| Formula | Case | Functional | Remark | Result |
|---|---|---|---|---|
| reaction MoCp(CO)2(NO)* → Mo(CO)2(NO)* + (Cp)* on Mo(321) precovered with 6.6 CO per nm² | periodic surface cell of 1.67 square nanometres | optB88-vdW//rev-vdW-DF2 | the same calculation in rev-vdW-DF2 missed its lab check on clean surfaces' barriers; the layer rearranges into a higher form than its reference, and a lower one may exist; only an estimate, as no saddle converged | E_TS − E_IS, with the adsorbed reactant as initial state 3.60 eV; transition-state energy referenced to the vapour-phase reactant -1.13 eV |
| Al(CH3)2Cl* → Al(CH3)2* + Cl* on F-precovered, Al-terminated RuAl(100) (13.0 F/nm²) | periodic surface cell of 1.07 square nanometres | rev-vdW-DF2 | this method missed its lab check on clean surfaces' barriers; the surface itself rearranges; the layer rearranges into a higher form than its reference, and a lower one may exist; an adsorbed state may be short-lived | E_TS − E_IS, with the adsorbed reactant as initial state 0.42 eV |